DFT results

Li3MoF6 (space group R3) by derived from harmonic phonons (r2SCAN+U, with PBEsol+U's Born charges) -> harmonic CV per unit volume at 298 K from r2SCAN with a Hubbard U correction 3.25 MJ/(m³·K)
rutile nickelous fluoride by derived from harmonic phonons (r2SCAN+U, with PBE+U's Born charges) -> harmonic CV per unit volume at 298 K from r2SCAN with a Hubbard U correction 3.10 MJ/(m³·K)
rhombohedral perovskite lanthanum orthochromite by derived from harmonic phonons (r2SCAN+U, with PBE+U's Born charges) -> harmonic CV per unit volume at 298 K from r2SCAN with a Hubbard U correction 2.76 MJ/(m³·K)
Li2Ni2TiO5 (space group C2/m) by derived from harmonic phonons (r2SCAN+U, with PBEsol+U's Born charges) -> harmonic CV per unit volume at 298 K from r2SCAN with a Hubbard U correction 3.60 MJ/(m³·K)
perovskite YTiO3 by r2SCAN+U -> harmonic CV per unit volume at 298 K from r2SCAN with a Hubbard U correction 2.81 MJ/(m³·K)
LiVO2 (space group I41/amd) by derived from harmonic phonons (r2SCAN+U, with PBE+U's Born charges) -> harmonic CV per unit volume at 298 K from r2SCAN with a Hubbard U correction 3.50 MJ/(m³·K)
LiNiF3 (space group Imm2) by derived from harmonic phonons (r2SCAN+U, with PBE+U's Born charges) -> harmonic CV per unit volume at 298 K from r2SCAN with a Hubbard U correction 3.28 MJ/(m³·K)
Li2NiMnO4 (space group P2/c) by derived from harmonic phonons (r2SCAN+U, with PBEsol+U's Born charges) -> harmonic CV per unit volume at 298 K from r2SCAN with a Hubbard U correction 3.59 MJ/(m³·K)
Li5Mn2O2F5 (space group I4/mmm) by derived from harmonic phonons (r2SCAN+U, with PBEsol+U's Born charges) -> harmonic CV per unit volume at 298 K from r2SCAN with a Hubbard U correction 3.75 MJ/(m³·K)
Li2CuCoO4 (space group P2/m) by derived from harmonic phonons (r2SCAN+U, with PBEsol+U's Born charges) -> harmonic CV per unit volume at 298 K from r2SCAN with a Hubbard U correction 3.69 MJ/(m³·K)
LiCrF4 (space group Cmmm) by derived from harmonic phonons (r2SCAN+U, with PBE+U's Born charges) -> harmonic CV per unit volume at 298 K from r2SCAN with a Hubbard U correction 3.12 MJ/(m³·K)
Li9Cr2F15 (space group P-1) by derived from harmonic phonons (r2SCAN+U, with PBEsol+U's Born charges) -> harmonic CV per unit volume at 298 K from r2SCAN with a Hubbard U correction 3.53 MJ/(m³·K)
NiCoF4 (space group Cmmm) by derived from harmonic phonons (r2SCAN+U, with PBEsol+U's Born charges) -> harmonic CV per unit volume at 298 K from r2SCAN with a Hubbard U correction 3.06 MJ/(m³·K)
Li2CoO3 (space group C2/m) by derived from harmonic phonons (r2SCAN+U, with PBEsol+U's Born charges) -> harmonic CV per unit volume at 298 K from r2SCAN with a Hubbard U correction 3.69 MJ/(m³·K)
sodium hexafluorocobaltate (space group P21/c) by derived from harmonic phonons (r2SCAN+U, with PBEsol+U's Born charges) -> harmonic CV per unit volume at 298 K from r2SCAN with a Hubbard U correction 2.97 MJ/(m³·K)
Ni3MnO4 (space group C2/m) by derived from harmonic phonons (r2SCAN+U, with PBEsol+U's Born charges) -> harmonic CV per unit volume at 298 K from r2SCAN with a Hubbard U correction 3.55 MJ/(m³·K)
monoclinic Li2MnO3 by derived from harmonic phonons (r2SCAN+U, with PBEsol+U's Born charges) -> harmonic CV per unit volume at 298 K from r2SCAN with a Hubbard U correction 3.59 MJ/(m³·K)
Li2NiTiO4 (space group P2/c) by derived from harmonic phonons (r2SCAN+U, with PBEsol+U's Born charges) -> harmonic CV per unit volume at 298 K from r2SCAN with a Hubbard U correction 3.53 MJ/(m³·K)
PbFeGe3O7(OH)2·H2O (space group P21/m) by derived from harmonic phonons (r2SCAN+U, with PBEsol+U's Born charges) -> harmonic CV per unit volume at 298 K from r2SCAN with a Hubbard U correction 2.52 MJ/(m³·K)
NiSnF6 (space group R-3) by derived from harmonic phonons (r2SCAN+U, with PBE+U's Born charges) -> harmonic CV per unit volume at 298 K from r2SCAN with a Hubbard U correction 2.64 MJ/(m³·K)
NiO (space group Fm-3m) by derived from harmonic phonons (r2SCAN+U, with PBE+U's Born charges) -> harmonic CV per unit volume at 298 K from r2SCAN with a Hubbard U correction 3.65 MJ/(m³·K)
wurtzite manganous oxide by derived from harmonic phonons (r2SCAN+U, with PBE+U's Born charges) -> harmonic CV per unit volume at 298 K from r2SCAN with a Hubbard U correction 2.56 MJ/(m³·K)
Li2VO3 (space group C2/m) by derived from harmonic phonons (r2SCAN+U, with PBEsol+U's Born charges) -> harmonic CV per unit volume at 298 K from r2SCAN with a Hubbard U correction 3.55 MJ/(m³·K)
rutile iron difluoride by derived from harmonic phonons (r2SCAN+U, with PBEsol+U's Born charges) -> harmonic CV per unit volume at 298 K from r2SCAN with a Hubbard U correction 2.92 MJ/(m³·K)
Li7Mn2O6F3 (space group P-31m) by derived from harmonic phonons (r2SCAN+U, with PBEsol+U's Born charges) -> harmonic CV per unit volume at 298 K from r2SCAN with a Hubbard U correction 3.78 MJ/(m³·K)
Li2NiCoO4 (space group P2/c) by derived from harmonic phonons (r2SCAN+U, with PBEsol+U's Born charges) -> harmonic CV per unit volume at 298 K from r2SCAN with a Hubbard U correction 3.68 MJ/(m³·K)
LiVPO4 (space group Pnma) by derived from harmonic phonons (r2SCAN+U, with PBEsol+U's Born charges) -> harmonic CV per unit volume at 298 K from r2SCAN with a Hubbard U correction 2.67 MJ/(m³·K)
layered lithium chromite (space group R-3m) by derived from harmonic phonons (r2SCAN+U, with PBE+U's Born charges) -> harmonic CV per unit volume at 298 K from r2SCAN with a Hubbard U correction 3.46 MJ/(m³·K)
cubic cobaltous oxide (space group Fm-3m) by derived from harmonic phonons (r2SCAN+U, with PBE+U's Born charges) -> harmonic CV per unit volume at 298 K from r2SCAN with a Hubbard U correction 3.57 MJ/(m³·K)
KCo4(PO4)3 (space group Pnnm) by derived from harmonic phonons (r2SCAN+U, with PBEsol+U's Born charges) -> harmonic CV per unit volume at 298 K from r2SCAN with a Hubbard U correction 2.33 MJ/(m³·K)
LiMoO2 (space group R-3m) by derived from harmonic phonons (r2SCAN+U, with PBEsol+U's Born charges) -> harmonic CV per unit volume at 298 K from r2SCAN with a Hubbard U correction 3.21 MJ/(m³·K)
LiNi2MnO4 (space group Cmmm) by derived from harmonic phonons (r2SCAN+U, with PBEsol+U's Born charges) -> harmonic CV per unit volume at 298 K from r2SCAN with a Hubbard U correction 3.59 MJ/(m³·K)